Calculated properties

Fe5Co3Pd2 (space group P4/mmm), (101) surface plane, 8.1 Å film
functional: DFT-r2SCAN
net moment: 2.2 μB per atom

BaNi3 (space group R-3m), (11-20) surface plane, 4.1 Å film
functional: DFT-PBEsol
net moment: 0.3 μB per atom

RhCo (space group P4/mmm), (110) surface plane, 9.2 Å film
functional: HISS
remark: doubtful: the run may have ended in a false, metastable or unconverged electronic or spin state
net moment: 1.8 μB per atom

Ag2Cu3Al, (001)-oriented slab, about 13 Å thick (on the ordered crystal's own axes), with Co for the outermost Ag
functional: PBEsol+SOC
net moment: 0.2 μB per atom

Y6CoBr10 (space group P-1)
functional: DFT-PBEsol
net moment: 0.1 μB per atom

RhCoNiAl3 (space group P3m1)
functional: v2-sregTM
net moment: 0.2 μB per atom

Mn2SbVO6 (space group P2_1/c), (010) surface plane, 5.4 Å film
functional: DFT-r2SCAN
remark: not the ground state
net moment: 1.0 μB per atom

RbCo2Se2 (space group I4/mmm)
functional: DFT-r2SCAN
remark: doubtful: it relaxed to a cell whose proportions differ from the given one's by over 8%
net moment: 1.0 μB per atom

inverse Heusler Mn2CoSi (space group F-43m)
functional: DFT-PBEsol
net moment: 0.7 μB per atom

Cs2KMoBr3Cl3 (space group Fmm2)
functional: DFT-PBEsol
net moment: 0.3 μB per atom

VTeSe4 (space group C2/m)
functional: HSE06+D3(BJ)
net moment: 0.2 μB per atom

V2CrS6 (space group C2/m), sheet, 2 layers
functional: GAM
remark: doubtful: the cells may differ in a second way, such as a distortion that only some of them made, so their differences needn't come from the stated change
net moment: 0.5 μB per atom